Simulation summary

[r2SCAN+rVV10] amorphous Si21.1Mg11.3La4.3K2.3O61 (remark: a learned potential made the glass; this method failed its lab check; its conductivities tend to be low): Allen-Feldman thermal conductivity at 300 K = 0.790 W/(m K), thermal diffusivity at 300 K = 0.391 mm²/s
[r2SCAN+rVV10] amorphous C:H (73 at.% C and 27 at.% H, density 2.521 g/cm³) (remark: a learned potential made the glass; the glass is under strong stress; this method failed its lab check; its conductivities tend to be low): Allen-Feldman thermal conductivity at 300 K = 1.61 W/(m K), thermal diffusivity at 300 K = 0.825 mm²/s
[r2SCAN+rVV10] amorphous GeSbSe (atomic ratio Ge:Sb:Se = 26:17:57) (remark: a learned potential made the glass; this method failed its lab check; its conductivities tend to be low): Allen-Feldman thermal conductivity (100 K) = 0.144 W/(m K), Allen-Feldman thermal conductivity (150 K) = 0.153 W/(m K), Allen-Feldman thermal conductivity (200 K) = 0.157 W/(m K), Allen-Feldman thermal conductivity (250 K) = 0.159 W/(m K), Allen-Feldman thermal conductivity (400 K) = 0.162 W/(m K), Allen-Feldman thermal conductivity (500 K) = 0.162 W/(m K)
[HSE06] amorphous ZrO2, Ir-on-Zr substitution (remark: this method missed its lab check; a learned potential made the glass): standard deviation over sites of the vertical level above valence band (charge +1 to 0) = 0.42 eV, standard deviation over sites of the vertical level above valence band (charge 0 to +1) = 0.30 eV, standard deviation over sites of the vertical level above valence band (charge 0 to -1) = 0.24 eV, standard deviation over sites of the vertical level above valence band (charge -1 to 0) = 0.32 eV, standard deviation over sites of the vertical level above valence band (charge -2 to -1) = 0.16 eV, standard deviation over sites of the vertical level above valence band (charge -2 to -3) = 0.23 eV